Simulation summary

CCSD(T)//PBE0-D3(BJ) gives the gas-phase reaction [InMe2Cl]2 → 2 InMe2Cl a dissociation enthalpy at 298 K of 135.9 kJ/mol.
CCSD(T)//PBE0-D3(BJ) gives the gas-phase reaction [B(SMe)3]2 → 2 B(SMe)3 (remark: not checked against measurements; the dimer is a loose pair) a dissociation enthalpy at 298 K of 33.1 kJ/mol.
ωB97M(2)//PBE0-D3(BJ) gives the gas-phase reaction [Y(iPr)3]2 → 2 Y(iPr)3 (remark: not checked against measurements) a dissociation enthalpy at 298 K of 220.0 kJ/mol.
ωB97M(2)//PBE0-D3(BJ) gives the gas-phase reaction [BaH2]2 → 2 BaH2 (remark: not checked against measurements) a dissociation enthalpy at 298 K of 233.8 kJ/mol.